| Formula | Space group | Case | Theory | Remark | Average volume per atom [Å³ per atom] |
|---|---|---|---|---|---|
| HfRhCuSi2 | I-4m2 | - | HSE06 | - | 14.5 |
| BiInO2Y6 | Fm-3m, #225 | - | r2SCAN | - | 21.9 |
| HfIrPtNi | Pmmm | - | r2SCAN+rVV10 | - | 14.6 |
| Bi2Br4ICl | Cm | - | vdW-DF3-opt1 | - | 35.4 |
| B3N2P | I-4m2 | +1.5% uniaxial strain along [100] | PET-OMat-S (machine-learned potential) | - | 7.8 |
| Mn4NbPb | F-43m, #216 | - | LDA | doubtful | 13.0 |
| CaMn2P2 | P-3m1 | - | HSE06 | doubtful | 21.1 |
| LiTe2V | P63/mmc, #194 | +1% equibiaxial strain in (0001) | HSE06 | - | 21.3 |
| Au3NiSr2Zn4 | Amm2, #38 | - | r2SCAN+rVV10 | - | 20.0 |
| Al2AsGa2Sb3 | P3m1, #156 | -1% equibiaxial strain in (11-20) | LDA | - | 26.3 |
| S3SeTeZn5 | Cm, #8 | - | PBEsol | - | 21.4 |
| InN2Sc | I41/amd, #141 | - | PBEsol | - | 11.9 |